Computed values

Q: What does DFT (PBE) give for the (11-20) surface of WC-type TaC [P-6m2] (7.6 Å film) (remark: doubtful: it includes the strain energy of another functional's geometry)?
A: The surface energy is 2.60 J/m².
As measured, TaC (phase not stated) has a mean surface energy of 1.29 J/m² (1373 K).

Task: estimate the DFT (PBE) result for the (100) face of GaAl$_{4}$P$_{5}$ [I$\bar{4}$] (4.3 Å film) (remark: doubtful: it includes the strain energy of another functional's geometry).
Answer: surface energy 1.15 J/m²

Task: estimate the DFT (PBE) result for the (001) surface of WAl12 [Im-3] (7.6 Å film).
Answer: surface energy 1.14 J/m²

Task: estimate the DFT (PBE) result for the (100) face of LuOs$_{2}$Si$_{2}$ [I4/mmm] (8.2 Å film) (remark: doubtful: it includes the strain energy of another functional's geometry).
Answer: surface energy 2.38 J/m²